{"compound": "Li2Mg2RuPdSn2", "space_group": "P-4m2, no. 115", "method": "r2SCAN meta-GGA", "color coordinate L*": 72, "a* value": 10, "color parameter b*": 13, "CIELAB chroma C*": 17}